Simulation summary

Compound	Symmetry	System	Theory	Remark	Surface energy γ [J m-2]
HfPdCu	No. 107	(110)-oriented surface, 7.1 Å film	DFT (r2SCAN)	-	1.7
Hf₂CuGe	No. 11	(010)-oriented surface, 5.6 Å film	DFT (r2SCAN)	-	2.1
CuGaSTe	No. 9	(010)-oriented surface, 4.0 Å film	DFT (r2SCAN)	-	0.3
Hf2Pd3In	P-3m1	(10-10) surface, 12.0 Å film	r²SCAN+rVV10	-	1.9
CaYTeSe	No. 160	(11-20)-oriented surface, 4.2 Å film	DFT (r2SCAN)	-	0.7
LaSc₂Ga₂	No. 139	(100)-oriented surface, 6.6 Å film	DFT (LDA)	doubtful: it includes the strain energy of another functional's geometry	1.4
MnFe3	P4/mmm	(110) surface, 5.9 Å film	PET-OMat-S (machine-learned potential)	-	2.5
L12 TaIr₃	-	(311)-oriented surface, 7.0 Å film	DFT-PBEsol	-	3.7
Hf₂ZrTiN₂	No. 38	(010)-oriented surface, 7.5 Å film	r²SCAN+SOC	doubtful: it includes the strain energy of another functional's geometry	2.4
Y2Pd2In	P4/mbm	(100) surface, 15.3 Å film	r²SCAN+SOC	-	1.4
NdCo₂P₂	No. 139	(101)-oriented surface, 3.5 Å film	PET-OMat-S (machine-learned potential)	-	1.3
CdHg₄ZnS₆	No. 8	(010)-oriented surface, 18.4 Å film	r²SCAN+SOC	doubtful: it includes the strain energy of another functional's geometry	0.3
NbW₃Mo₈	No. 65	(010)-oriented surface, 9.4 Å film	BEEF-vdW	doubtful: it includes the strain energy of another functional's geometry	3.5
MnGa₂O₄	No. 12	(110)-oriented surface, 11.5 Å film	PET-OMat-S (machine-learned potential)	not the ground state	0.8
Ni₆SbTe₂	No. 107	(100)-oriented surface, 5.6 Å film	hybrid DFT (HSE06)	doubtful: it includes the strain energy of another functional's geometry	1.1
Cu₂HgGeS₃Se	No. 8	(010)-oriented surface, 11.7 Å film	hybrid DFT (HSE06)	-	0.4
InGa₂As₂Sb	No. 44	(100)-oriented surface, 6.3 Å film	hybrid DFT (HSE06)	doubtful: it includes the strain energy of another functional's geometry	0.5
PtCuZn₃	No. 15	(001)-oriented surface, 8.7 Å film	AM05	doubtful: it includes the strain energy of another functional's geometry	1.6
Y3NiIn5	P-62m	(10-10) surface, 12.8 Å film	vdW-DF-cx	doubtful: it includes the strain energy of another functional's geometry	1.2
CoNi₄	No. 87	(110)-oriented surface, 3.9 Å film	r²SCAN+SOC	-	2.6
CsScS2	P63/mmc	(11-20) surface, 3.8 Å film	hybrid DFT (HSE06)	-	0.2
hexagonal Na3P	P63/mmc	(10-10) surface, 4.3 Å film	PET-OMat-S (machine-learned potential)	-	0.4
michenerite (PdBiTe)	-	(001)-oriented surface, 6.6 Å film	DFT (r2SCAN)	-	0.4
In₃AlSb₄	No. 156	(11-20)-oriented surface, 9.1 Å film	DFT (r2SCAN)	-	0.4
YPd₆Zn₅	No. 65	(010)-oriented surface, 6.2 Å film	DFT-PBEsol	-	1.6
ZrNi5Al4	P4/mmm	(110) surface, 6.1 Å film	EAM (force field)	-	1.4
SrCu4Ga4	I4/m	(100) surface, 8.3 Å film	BEEF-vdW	doubtful: it includes the strain energy of another functional's geometry	0.8
AuZn₅	No. 11	(010)-oriented surface, 16.0 Å film	PET-MAD-S 1.6 (machine-learned potential)	doubtful	0.9
ScHfZn₂	No. 225	(110)-oriented surface, 9.3 Å film	LDA (VWN)	doubtful: it includes the strain energy of another functional's geometry	1.8
tetragonal AgTaO₃	-	(101)-oriented surface, 6.4 Å film	PET-OMAD-S (machine-learned potential)	-	0.7
Hf₄Sb₂AsP	No. 164	(11-20)-oriented surface, 9.5 Å film	optB88-vdW	doubtful: it includes the strain energy of another functional's geometry	1.6
MnP-type ZrTe	No. 62	(110)-oriented surface, 5.0 Å film	DFT (r2SCAN)	-	1.0